Calculated properties

According to r2SCAN ΔSCF on r2SCAN+rVV10 geometries, a Hf atom (in C4H11HfN2; bonded to 2 N and C, and to 2 O of the surface) of the adsorbed product of the step O-Hf(NMe2)3* → O-Hf(NMe2)(NMeCH2)* + HNMe2 (earlier: Hf(NMe2)4 binds at O-H and loses NMe2 as HNMe2) on hydroxylated m-HfO2(-111) with terminal and bridging OH coverages of 2.3 and 2.3 nm⁻² (coverage 0.76 per nm²) (remark: its lab check passed, but had no case like this; the product may have lower forms; less sure for a transition metal in a compound) has a Hf 4f7/2 core-level shift with respect to the substrate line of -0.87 eV, an initial-state Hf 4f7/2 chemical shift referenced to the substrate signal of -0.86 eV and a Hf 4f7/2 XPS shift due to final-state effects, measured from the substrate's own peak of -0.01 eV.